[r²SCAN+rVV10] Au2CuLa4Sb8 (I-42m): gold electric field gradient (V_zz) = -2.93 ×10²¹ V/m², electric field gradient asymmetry η at the gold nucleus = 0.35, Au quadrupolar coupling constant C_Q (absolute value) = 38.8 MHz, highest NQR transition frequency for Au = 19.8 MHz
[r2SCAN] IrGaLaO6 (P-31c): iridium electric field gradient (V_zz) = 2.89 ×10²¹ V/m², electric field gradient asymmetry η at the iridium nucleus = 0.38, Ir quadrupolar coupling constant C_Q (absolute value) = 56.9 MHz, highest NQR transition frequency for Ir = 29.1 MHz
[r2SCAN] Ga3IrCo2Hf3 (P-62m): hafnium electric field gradient (V_zz) = 4.99 ×10²¹ V/m², electric field gradient asymmetry η at the hafnium nucleus = 0.13, Hf quadrupolar coupling constant C_Q (absolute value) = 407 MHz, highest NQR transition frequency for Hf = 87.0 MHz
[r2SCAN] Zn3PtPd4 (Pmmm): platinum electric field gradient (V_zz) = -3.67 ×10²¹ V/m², electric field gradient asymmetry η at the platinum nucleus = 0.92
[r2SCAN] IrCoHf2 (P4/mmm): iridium electric field gradient (V_zz) = -18.8 ×10²¹ V/m², electric field gradient asymmetry η at the iridium nucleus = 0.00, Ir quadrupolar coupling constant C_Q (absolute value) = 371 MHz, highest NQR transition frequency for Ir = 186 MHz
[r2SCAN] Sn2HgCa4 (R-3m): mercury electric field gradient (V_zz) = 2.47 ×10²¹ V/m², electric field gradient asymmetry η at the mercury nucleus = 0.00, Hg quadrupolar coupling constant C_Q (absolute value) = 23.1 MHz, highest NQR transition frequency for Hg = 11.6 MHz
[r2SCAN] Ir4Tb3Ge13 (Pm-3n): iridium electric field gradient (V_zz) = 6.25 ×10²¹ V/m², electric field gradient asymmetry η at the iridium nucleus = 0.00, Ir quadrupolar coupling constant C_Q (absolute value) = 123 MHz, highest NQR transition frequency for Ir = 61.6 MHz
[r2SCAN] Au2YLa (P4/mmm): gold electric field gradient (V_zz) = -7.00 ×10²¹ V/m², electric field gradient asymmetry η at the gold nucleus = 0.00, Au quadrupolar coupling constant C_Q (absolute value) = 92.5 MHz, highest NQR transition frequency for Au = 46.3 MHz
[r2SCAN] AuPd9Sc2 (P4/mmm): gold electric field gradient (V_zz) = 1.59 ×10²¹ V/m², electric field gradient asymmetry η at the gold nucleus = 0.00
[r2SCAN] Ga9Ir2Sc3 (Immm): iridium electric field gradient (V_zz) = -9.10 ×10²¹ V/m², electric field gradient asymmetry η at the iridium nucleus = 0.80, Ir quadrupolar coupling constant C_Q (absolute value) = 180 MHz, highest NQR transition frequency for Ir = 99.0 MHz
[r²SCAN+rVV10] HgLiRbBr4 (P21/m): mercury electric field gradient (V_zz) = 28.6 ×10²¹ V/m², electric field gradient asymmetry η at the mercury nucleus = 0.92, Hg quadrupolar coupling constant C_Q (absolute value) = 267 MHz, highest NQR transition frequency for Hg = 151 MHz
[r2SCAN] Sn2PtBa2 (C2/m): platinum electric field gradient (V_zz) = 21.7 ×10²¹ V/m², electric field gradient asymmetry η at the platinum nucleus = 0.38
[r2SCAN] CaPtAuAl2 (P4/nmm): gold electric field gradient (V_zz) = 5.59 ×10²¹ V/m², electric field gradient asymmetry η at the gold nucleus = 0.00, Au quadrupolar coupling constant C_Q (absolute value) = 73.9 MHz, highest NQR transition frequency for Au = 37.0 MHz
[r²SCAN+rVV10] HgNa2SiS4 (I-4): mercury electric field gradient (V_zz) = 8.33 ×10²¹ V/m², electric field gradient asymmetry η at the mercury nucleus = 0.02, Hg quadrupolar coupling constant C_Q (absolute value) = 77.9 MHz, highest NQR transition frequency for Hg = 39.0 MHz
[r2SCAN] Pb2CdHgCa4 (R-3m): mercury electric field gradient (V_zz) = 0.33 ×10²¹ V/m², electric field gradient asymmetry η at the mercury nucleus = 0.00, Hg quadrupolar coupling constant C_Q (absolute value) = 3.11 MHz, highest NQR transition frequency for Hg = 1.56 MHz
[r2SCAN] AuIr2RhLa6 (R3): gold electric field gradient (V_zz) = -2.58 ×10²¹ V/m², electric field gradient asymmetry η at the gold nucleus = 0.00, Au quadrupolar coupling constant C_Q (absolute value) = 34.1 MHz, highest NQR transition frequency for Au = 17.0 MHz
[r2SCAN] Ga5PtIrLa (Imm2): iridium electric field gradient (V_zz) = 3.41 ×10²¹ V/m², electric field gradient asymmetry η at the iridium nucleus = 0.94
[r²SCAN+rVV10] AuBaTe2 (I-42d): barium electric field gradient (V_zz) = -0.28 ×10²¹ V/m², gold electric field gradient (V_zz) = 14.1 ×10²¹ V/m², electric field gradient asymmetry η at the gold nucleus = 0.00
[r2SCAN] Au3PtBa2Ge4 (P-4m2): platinum electric field gradient (V_zz) = 9.51 ×10²¹ V/m², electric field gradient asymmetry η at the platinum nucleus = 0.00
[r2SCAN] Sr2Au4Zn5 (Fmmm): gold electric field gradient (V_zz) = -13.4 ×10²¹ V/m², electric field gradient asymmetry η at the gold nucleus = 0.09
[r2SCAN] Ir2VIn (P4/mmm): iridium electric field gradient (V_zz) = 12.5 ×10²¹ V/m², electric field gradient asymmetry η at the iridium nucleus = 0.22, Ir quadrupolar coupling constant C_Q (absolute value) = 248 MHz, highest NQR transition frequency for Ir = 125 MHz
[r2SCAN] Sc3NiIr2Al3 (P-62m): iridium electric field gradient (V_zz) = 25.9 ×10²¹ V/m², electric field gradient asymmetry η at the iridium nucleus = 0.00
[r2SCAN] AlCa3 (Cmcm): aluminum electric field gradient (V_zz) = 2.28 ×10²¹ V/m², electric field gradient asymmetry η at the aluminum nucleus = 0.85, Al quadrupolar coupling constant C_Q (absolute value) = 8.07 MHz, highest NQR transition frequency for Al = 2.19 MHz
[r2SCAN] InPt2Mg8 (C2/m): platinum electric field gradient (V_zz) = -5.75 ×10²¹ V/m², electric field gradient asymmetry η at the platinum nucleus = 0.02